## tetragonal Sr₄CaO₅ (I4/m), interstitial hydrogen, at the allowed chemical potentials that minimize its formation energy
r²SCAN with HSE06 band edges results
defect formation energy ΔHD,q (q = +1, EF = EV): -1.33 eV
defect formation energy ΔHD,q (q = -1, EF = EV): 5.38 eV

## hexagonal Ca₃Ge₄ (P6₃/m), calcium monovacancy, 2a site at x = 0, y = 0, z = 0.25, growth conditions giving the lowest defect formation energy
r²SCAN with HSE06 band edges results
defect formation energy ΔHD,q (q = 0, EF = EV): 2.20 eV
defect formation energy ΔHD,q (q = -1, EF = EV): 2.22 eV
defect formation energy ΔHD,q (q = -2, EF = EV): 2.28 eV

## monoclinic BaSc₂Si₃O₁₀ (P2₁/m), scandium-on-barium antisite, at the allowed chemical potentials that minimize its formation energy
r²SCAN with HSE06 band edges results
defect formation energy ΔHD,q (q = +1, EF = EV): -1.89 eV
defect formation energy ΔHD,q (q = 0, EF = EV): 2.71 eV
defect formation energy ΔHD,q (q = -1, EF = EV): 8.62 eV
defect formation energy ΔHD,q (q = -2, EF = EV): 14.33 eV
defect formation energy ΔHD,q (q = -3, EF = EV): 20.74 eV

## orthorhombic LaYO3 (Pnma), Zr on La's site, in the growth that favours it most
r²SCAN with HSE06 band edges results
defect formation energy ΔHD,q (q = +1, EF = EV): -2.95 eV
defect formation energy ΔHD,q (q = 0, EF = EV): 2.00 eV
defect formation energy ΔHD,q (q = -1, EF = EV): 6.96 eV
defect formation energy ΔHD,q (q = -2, EF = EV): 12.07 eV
defect formation energy ΔHD,q (q = -3, EF = EV): 17.50 eV

## cubic BAs, arsenic-site oxygen, at the allowed chemical potentials that minimize its formation energy
r²SCAN with HSE06 band edges results
defect formation energy ΔHD,q (q = +1, EF = EV): 4.45 eV
defect formation energy ΔHD,q (q = 0, EF = EV): 4.75 eV
defect formation energy ΔHD,q (q = -1, EF = EV): 6.07 eV
defect formation energy ΔHD,q (q = -2, EF = EV): 8.55 eV

## orthorhombic Sr₂MgSb₂ (Cmc2₁), strontium-site lanthanum, 4a site at x = 0, y = 0.03, z = 0, growth conditions giving the lowest defect formation energy
r²SCAN+rVV10 with HSE06 band edges results
defect formation energy ΔHD,q (q = +1, EF = EV): -0.60 eV
defect formation energy ΔHD,q (q = 0, EF = EV): 0.74 eV

## tetragonal Cu₂MgSnTe₄ (I4̄2m), copper-site zinc, at the allowed chemical potentials that minimize its formation energy
r²SCAN+rVV10 with HSE06 band edges results
defect formation energy ΔHD,q (q = +1, EF = EV): -0.07 eV
defect formation energy ΔHD,q (q = 0, EF = EV): 0.83 eV

## 10H-SiC (P3m1), silicon monovacancy, 1b site (1/3, 2/3, 0.1), under the growth conditions most favorable for the defect
r²SCAN with HSE06 band edges results
defect formation energy ΔHD,q (q = +2, EF = EV): 3.03 eV
defect formation energy ΔHD,q (q = +1, EF = EV): 4.34 eV
defect formation energy ΔHD,q (q = -1, EF = EV): 8.16 eV
defect formation energy ΔHD,q (q = -2, EF = EV): 10.64 eV
defect formation energy ΔHD,q (q = -3, EF = EV): 13.63 eV
defect formation energy ΔHD,q (q = -4, EF = EV): 16.86 eV